{"compound": "ZrCoHg", "space_group": "P-62m, no. 189", "method": "LDA", "calculated band gap [eV]": 0.00}
{"compound": "Ta4W3Mo4", "space_group": "C2/m", "system": "(110) surface, 13.3 Å film", "method": "HSE", "calculated band gap [eV]": 0.00}
{"compound": "BaMnAs₂O₈", "space_group": "C2/m, no. 12", "system": "(110) surface, 8.9 Å slab", "method": "PBEsol+U", "remark": "not the ground state", "calculated band gap [eV]": 1.37}
{"compound": "La3YSi4", "space_group": "Amm2", "method": "HISS+SOC", "calculated band gap [eV]": 0.00}
{"compound": "Rb₂KRhCl₆", "space_group": "P-3m1, no. 164", "system": "(11-20) surface, 10.5 Å slab", "method": "HSE", "calculated band gap [eV]": 3.24}
{"compound": "Na₂TlNbO₄", "space_group": "I-42m, no. 121", "method": "HSE", "calculated band gap [eV]": 4.58}
{"compound": "Pd2PtGe2", "space_group": "Cmc21", "system": "(010) surface, 20.4 Å film", "method": "r2SCAN+SOC", "calculated band gap [eV]": 0.00}
{"compound": "IrCo₅", "space_group": "P-62m, no. 189", "system": "(10-10) surface, 3.8 Å slab", "method": "GGA-PBEsol", "calculated band gap [eV]": 0.00}
{"compound": "Mg₂Si₃O₈", "space_group": "C2/m, no. 12", "system": "(110) surface, 14.2 Å slab", "method": "HISS", "calculated band gap [eV]": 7.23}
{"compound": "ZrS", "space_group": "P4/nmm", "system": "(100) surface, 5.4 Å film", "experimental value": "bulk ZrS (NaCl type, Fm-3m): band gap 0 eV (a metal, no gap)", "method": "HSE", "calculated band gap [eV]": 0.00}
{"compound": "ScAuGa", "space_group": "P6₃/mmc, no. 194", "system": "(11-20) surface, 8.8 Å slab", "method": "r²SCAN", "calculated band gap [eV]": 0.00}
{"compound": "Ta₆Zn₇", "space_group": "R-3m, no. 166", "system": "(10-11) surface, 8.5 Å slab", "method": "HISS", "calculated band gap [eV]": 0.00}